{"formula": "WSSe", "sg": "#187", "case": "neutral V_{W} center (next to 6 S), 24-atom cell", "xc": "rev-vdW-DF2", "remark": "doubtful: the moment doesn't fit the electron count, so bands are partly filled on this k-mesh", "calculated gap between filled and empty levels [eV]": 0.000}
{"formula": "Cd5ZnSeTe5", "sg": "P3m1", "case": "As substituting for Te (site 4 of 5), 1 in 15", "xc": "r2SCAN", "calculated gap between filled and empty levels [eV]": 0.000}
{"formula": "Ga3InAs2Sb2", "sg": "#38", "case": "neutral V_{Ga} center (site 1 of 2), 32-atom cell", "xc": "PBEsol", "calculated gap between filled and empty levels [eV]": 0.000}
{"formula": "Al2Ga2PSb3", "sg": "#6", "xc": "PBEsol", "calculated gap between filled and empty levels [eV]": 0.000}
{"formula": "2H-MoSe2", "case": "Sb_{Mo} center, under +3% of biaxial strain in the (0001) plane, 1 in 8", "xc": "PBE+D3(BJ)", "calculated gap between filled and empty levels [eV]": 0.000}
{"formula": "AlSc3YN5", "sg": "#44", "xc": "AM05", "calculated gap between filled and empty levels [eV]": 0.127}
{"formula": "TiS2", "sg": "#141", "case": "neutral S_{i} center, 24-atom cell", "xc": "PBE", "calculated gap between filled and empty levels [eV]": 0.097}
{"formula": "chalcopyrite CuGaSe2", "sg": "I-42d", "xc": "PBEsol", "calculated gap between filled and empty levels [eV]": 0.138}
{"formula": "Pb3Se2Te", "sg": "#164", "case": "Ga_{Pb} center (next to 3 Se and 3 Te), under -1.5% of biaxial strain in the (0001) plane ({111} on the underlying cubic axes), 8.33% Ga", "xc": "PBEsol", "calculated gap between filled and empty levels [eV]": 0.000}
{"formula": "HfPtSi", "sg": "Pnma", "case": "neutral Pt vacancy, 24-atom cell", "xc": "r2SCAN", "calculated gap between filled and empty levels [eV]": 0.000}
{"formula": "GaAl5As4Sb2", "sg": "P1", "case": "neutral As-on-Al antisite (site 3 of 5), 24-atom cell", "xc": "SCAN", "calculated gap between filled and empty levels [eV]": 0.146}
{"formula": "ordered Sn0.125Si0.375Ge0.5", "sg": "#38", "case": "neutral Si_{i} center, 32-atom cell", "xc": "PBE", "calculated gap between filled and empty levels [eV]": 0.000}
{"formula": "hausmannite (Mn3O4)", "xc": "PBEsol", "calculated gap between filled and empty levels [eV]": 0.172, "calculated widest gap near the Fermi level [eV]": 0.216}
{"formula": "TaScBa2O6", "sg": "#123", "case": "neutral H_{i} center, 30-atom cell", "xc": "LDA", "calculated gap between filled and empty levels [eV]": 0.172}
{"formula": "In6CdAs4Sb3", "sg": "#1", "case": "close pair", "xc": "PBEsol", "calculated gap between filled and empty levels [eV]": 0.000}
{"formula": "CrSBr", "sg": "#59", "case": "neutral V_{S} center, 36-atom cell", "xc": "r2SCAN", "calculated gap between filled and empty levels [eV]": 0.030}
{"formula": "ordered Ge0.875Sn0.125", "sg": "#156", "case": "In_{Ge} center (site 5 of 7), 3.57% In", "xc": "rev-vdW-DF2", "calculated gap between filled and empty levels [eV]": 0.000}
{"formula": "BiSbTe3", "case": "neutral Te_{Bi} center in a sheet, 20-atom cell", "xc": "PBE+D3(BJ)", "calculated gap between filled and empty levels [eV]": 0.000}
{"formula": "RuSc2LaO6", "sg": "#146", "case": "N_{O} center (3-fold site), 1 in 24", "xc": "PBE0+D3(BJ)-ATM", "calculated gap between filled and empty levels [eV]": 2.925, "net spin moment of the cell [μB]": 5, "largest spin moment on one atom [μB]": 0.950}
{"formula": "Al4Ga2As2PSb3", "sg": "#6", "case": "neutral Al_{As} center (site 2 of 2), 48-atom cell", "xc": "PBEsol", "calculated gap between filled and empty levels [eV]": 0.000}
{"formula": "MgLi2Si", "sg": "#215", "xc": "PBEsol", "calculated gap between filled and empty levels [eV]": 0.164}
{"formula": "rutile (TiO2)", "case": "N_{O} center, under -1.2% of biaxial strain in the (001) plane, 1 in 16", "xc": "HSE06", "calculated gap between filled and empty levels [eV]": 2.103, "net spin moment of the cell [μB]": 1, "largest spin moment on one atom [μB]": 0.550}
{"formula": "ordered Ge0.875Si0.125", "sg": "#160", "xc": "GFN1-xTB (tight binding)", "calculated gap between filled and empty levels [eV]": 0.127}
{"formula": "SnGaCo3S2", "sg": "#166", "case": "Zn_{Ga} center, 1 in 4", "xc": "PBEsol", "calculated gap between filled and empty levels [eV]": 0.000}
{"formula": "β-Sn3N4", "sg": "#176", "xc": "LDA", "calculated gap between filled and empty levels [eV]": 0.136}
{"formula": "ordered Si0.5Ge0.5", "sg": "#25", "case": "neutral V_{Ge} center (site 4 of 4), 24-atom cell", "xc": "LDA", "calculated gap between filled and empty levels [eV]": 0.000}
{"formula": "Hg3Cd3STe5", "sg": "#8", "case": "Au_{Hg} center (site 1 of 3), 1 in 9", "xc": "r2SCAN", "calculated gap between filled and empty levels [eV]": 0.000}
{"formula": "rock-salt ZnO", "sg": "#225", "case": "Au_{Zn} center, 1 in 16", "xc": "PBE+D3", "calculated gap between filled and empty levels [eV]": 0.000}
{"formula": "Sc2YN3", "sg": "#12", "case": "O_{N} center (site 2 of 2), 1 in 15", "xc": "PBEsol", "calculated gap between filled and empty levels [eV]": 0.000}
{"formula": "orthorhombic SiS2", "sg": "#72", "case": "P_{S} center, 1 in 24", "xc": "HSE06@PBE", "calculated gap between filled and empty levels [eV]": 1.693, "net spin moment of the cell [μB]": 1, "largest spin moment on one atom [μB]": 0.261}
{"formula": "Y3SiF5", "sg": "#189", "case": "neutral V_{Y} center, 27-atom cell", "xc": "PBEsol", "calculated gap between filled and empty levels [eV]": 0.000}
{"formula": "Al6O", "sg": "R-3m", "xc": "PBEsol", "calculated gap between filled and empty levels [eV]": 0.000}